{"compound": "VSnSe4", "system": "two-dimensional (2D) nanosheet", "method": "GGA-PBEsol", "work function φ [eV]": 5.41}
{"compound": "HfSiTe", "system": "sheet, +1% biaxial strain in its plane", "method": "MS2", "work function φ [eV]": 4.81}
{"compound": "CuCl2", "system": "sheet, +0.5% biaxial strain in its plane", "method": "GGA-PBEsol", "remark": "doubtful", "work function φ [eV]": 6.43}
{"compound": "TaSe2", "system": "two-dimensional (2D) nanosheet, +1% biaxial strain in its plane", "method": "GGA-PBEsol", "work function φ [eV]": 5.48}
{"compound": "NbWS3Se", "system": "sheet", "method": "r²SCAN", "remark": "doubtful", "work function φ [eV]": 5.98}
{"compound": "PbTl2GeTe2", "system": "sheet, +2.4% uniaxial strain along a shortest lattice vector, other dimensions held", "method": "GGA-PBEsol", "remark": "doubtful", "work function φ [eV]": 5.20}
{"compound": "WVS2Te2", "system": "two-dimensional (2D) nanosheet", "method": "GGA-PBEsol", "remark": "doubtful", "work function φ [eV]": 4.73}
{"compound": "TaIrTe4", "system": "two-dimensional (2D) nanosheet", "method": "GGA-PBEsol", "work function φ [eV]": 4.41}
{"compound": "TiSe2", "system": "two-dimensional (2D) nanosheet, +1.5% biaxial strain in its plane", "method": "r²SCAN", "remark": "doubtful", "work function φ [eV]": 5.44}
{"compound": "Ge2MoCrS6", "system": "two-dimensional (2D) nanosheet", "method": "GGA-PBE", "remark": "not the ground state", "work function φ [eV]": 5.18}
{"compound": "ordered W0.5Mo0.5Te2", "system": "two-dimensional (2D) nanosheet, -1% biaxial strain in its plane", "method": "GGA-PBE", "work function φ [eV]": 4.33}
{"compound": "NbW2S6", "system": "two-dimensional (2D) nanosheet, -1.2% uniaxial strain along a shortest lattice vector", "method": "LDA", "work function φ [eV]": 5.99}
{"compound": "Hf3SnSe4Te4", "system": "two-dimensional (2D) nanosheet", "method": "GGA-PBE", "remark": "doubtful", "work function φ [eV]": 5.16}
{"compound": "Mo4SSeTe6", "system": "two-dimensional (2D) nanosheet", "method": "GGA-PBE", "remark": "doubtful", "work function φ [eV]": 4.74}
{"compound": "PbSTe", "system": "two-dimensional (2D) nanosheet", "method": "GGA-PBE", "remark": "doubtful", "work function φ [eV]": 5.25}
{"compound": "HfZrSe3Te", "system": "two-dimensional (2D) nanosheet", "method": "GGA-PBE", "remark": "doubtful", "work function φ [eV]": 4.95}